Computed values

compound	symmetry	method	shear modulus G [GPa]	elastic modulus (E) [GPa]
CaNi4Sb2	I4/mcm, #140	r2SCAN	35	95